Compound  Symmetry  Case  Functional  Work function [eV]  measured
NbTi2Zn(112) surface  I4/mmm  -  r²SCAN  4.36  -
OsTaZr(101) surface  Imma  -  r²SCAN  3.06  -
B4Mo2Ti3W(010) surface  Amm2  -  r²SCAN  3.84  -
AlB2-type titanium diboride(10-12) surface  P6/mmm  -  GGA-PBEsol  4.10  TiB2 (P6/mmm): work function = 3.95 eV (Richardson constant A = 35 A/cm2/K2, thermionic emission)
PrNb2Ir2  I4/mmm  (105) surface  GGA-PBEsol  3.58  -
CuNiY(011) surface  Cmcm  ISPIN = 1  r²SCAN  3.21  -
PdTi2V(111) surface  Fm-3m  -  r²SCAN  3.59  -
Ni5B3  I4/mcm  (001) surface, no spin  r²SCAN  5.27  -
NbPt3(102) surface  Pmmn  -  GGA-PBEsol  5.10  -
Tb2Ir2Pb  C2/c  (010) surface  r²SCAN  3.58  -
Al5BaPt2(011) surface  Immm  -  r²SCAN  2.62  -
Se2Tb3(01-12) surface  R-3m  -  r2SCAN+rVV10  2.92  -
CGaHf2(10-10) surface  P63/mmc  -  r²SCAN  3.74  -
Mn2RuV3(111) surface  P4/mmm  -  r²SCAN  4.24  -
Au2Ga2In(0001) surface  P63/mmc  -  r²SCAN  4.11  -
osmium monosilicide(110) surface  Pm-3m  -  r²SCAN  5.10  -